With r²SCAN, we obtain for the Mg-containing symmetric tilt CSL boundary Σ13 (320)[001] in fcc-Cu (substitutional (Cu replaced), solute loading 1.45 atoms per nm²) a d_min(Mg-Cu) of 2.71 Å, a Bader charge qB of the Mg impurity of 1.59 e and a solute-induced expansion normal to the boundary (relative to the clean boundary) of 0.09 Å. With r²SCAN, we obtain for substitutional Mg on Cu sites at the θ-CuAl2 (101)[010] symmetric tilt boundary (solute coverage 4.34 atoms/nm²) (remark: a lower structure of the clean boundary exists; the solute changed the boundary's structure) a d_min(Mg-Cu) of 2.61 Å, a d_min(Mg-Al) of 2.75 Å, a Bader charge qB of the Mg impurity of 1.54 e and a solute-induced expansion normal to the boundary (relative to the clean boundary) of 0.61 Å.